1. Si, (In_Si–Cr_i) defect complex, in its lowest form at each charge: DD-r2SCAN (1+/0) level relative to the valence band maximum 0.33 eV, dε(+1/0)/dP, referenced to the VBM 2 meV/GPa, ∂(E_CBM − ε(+1/0))/∂P -19 meV/GPa
2. Be/Sn co-substituted AlN in the layered hexagonal phase, kept flat, with cation-site fractions of 12.5% and 12.5%, respectively, stress-free, one quasi-random Al36Be6Sn6N48 cell: r2SCAN+rVV10 volume per cation site 20.27 Å³, c/a 1.324
3. antipolar orthorhombic (Pbca) ZrO2 with Tb on 6.25% of the cation sites and compensating vacancies on 1.56% of the O sites, stress-free, one quasi-random Zr30Tb2O63 cell: PBEsol (remark: not checked against measurements) short lattice constant of the pseudocubic cell 5.041 Å, middle pseudocubic lattice parameter 5.102 Å, longest edge of the pseudocubic cell 5.262 Å
4. amorphous InGaZnO4 with 6.9 OH per nm², band of the bend of OH bonded to Ga (mixed with the bend of OH bonded to two Zn; one mode per cell) at the reacting site before the step O-SiH3* + H2O → O-SiH2(OH)* + H2 (earlier: SiH3(NiPr2) binds at O-H and loses NiPr2 as HNiPr2), 1.2 nm² cell: rev-vdW-DF2 (remark: not checked against measurements; one small patch, and a learned potential made the glass) infrared intensity I⊥ (per cell, field perpendicular to the surface plane) 5.6 km/mol
5. amorphous indium gallium oxide with an atomic In:Ga ratio of 1:5, In atom (bonded to 6 O at 2.11 to 2.46 Å), defect-free, quenched sample 6: LAK on r2SCAN geometries (remark: such values missed their lab check, which had only other elements; a learned potential made the glass) ¹¹⁵In NMR quadrupolar coupling parameter C_Q 180 MHz
6. boron diffusion along the CSL heterointerface of Rh(111) and N-terminated TaN(0001) in the WC structure, matched at 16:13 surface cells, rotated by 13.9°, TaN strained by 1.5% and 1.5%: PBEsol (remark: the same calculation in r2SCAN missed its lab check; an idealized interface) B interstitial migration barrier along [-101] 1.75 eV, B interstitial migration barrier along [1-21] 1.75 eV
7. amorphous gallium zinc oxide with an atomic Ga:Zn ratio of 2:1, H atom (neighbours Ga at 1.65 Å (which has 3 O), Ga at 1.90 Å (4 O); nearest O at 2.45 and 2.47 Å) at an O vacancy holding one H (charge -1; as H on metal; the missing O was bonded to 2 Ga and 2 Zn; nearest metals Ga at 1.6 Å, Ga at 2.1 Å, Zn at 2.4 Å, Zn at 3.3 Å and Zn at 3.4 Å): LAK on r2SCAN geometries (remark: such values missed their lab check, which had only other elements; a learned potential made the glass; metals trap two of the electrons; includes a lasting rearrangement of the glass) nuclear quadrupole coupling constant C_Q of ²H 0.064 MHz, asymmetry parameter η of the electric field gradient tensor 0.27
8. hexagonal AlTi2C (space group P63/mmc, #194), interstitial germanium diffusion: optB86b-vdW on r2SCAN geometries (remark: not checked against measurements) migration barrier within the (001) plane 0.17 eV, upper limit on the migration energy for diffusion in all three dimensions 7.32 eV, solution energy at the highest saddle point, relative to bulk Ge 0.31 eV
9. trigonal V2N (space group P-31m, #162), Ag in solid solution, rich limits set by the pure elements or spontaneous vacancies, ignoring other compounds: r2SCAN (remark: not checked against measurements) activation energy for interstitial diffusion at equilibrium under V-rich conditions, referenced to the most stable site 4.25 eV, activation energy for interstitial diffusion at equilibrium under N-rich conditions, referenced to the most stable site 5.90 eV
10. Ni, vacancy-mediated tungsten diffusion on the nickel sublattice, path: the lowest for long-range travel: RPBE (remark: this method missed its lab check) lowest principal value of the elastic dipole difference, saddle point minus orientation-averaged ground state (positive = expansive) -5.0 eV, middle principal value of the elastic dipole difference between the transition state and the orientational average of the ground state, positive for expansion -2.2 eV, largest principal value of the saddle-point elastic dipole tensor relative to the orientationally averaged ground-state dipole tensor (positive for lattice expansion) 5.2 eV
11. monoclinic ZrO2 (space group P21/c), F on O's site next to N on O's site, charge -1, spin 1/2, on the O site with 4 Zr at a mean 2.21 Å and the O site with 3 Zr at a mean 2.09 Å, about C1 symmetry, nucleus: O with 4 Zr at 2.14 to 2.30 Å, 2.14 Å from the atom with the most spin: HSE06 ¹⁷O HFC principal value Aii (lowest in magnitude) 5.83 MHz, ¹⁷O HFC principal value Aii (second largest in magnitude) 7.91 MHz, oxygen-17 hyperfine interaction tensor eigenvalue farthest from zero -12.4 MHz, core-polarization contribution to the ¹⁷O isotropic hyperfine coupling constant 3.20 MHz
12. PtSSe monolayer (S-Pt-Se from the bottom) on PtS2, the upper layer displaced by 5/6 of the long diagonal of the cell relative to AbC CaB stacking, sites lettered from the bottom, anions in capitals, strained to a common lattice, AbC AbC is at 1/3: r2SCAN+rVV10 (remark: not checked against measurements) relative energy with respect to AbC AbC stacking 83.00 meV per unit cell, van der Waals gap (distance between facing atomic planes) 3.396 Å, potential step ΔV (upper minus lower vacuum) 715.7 mV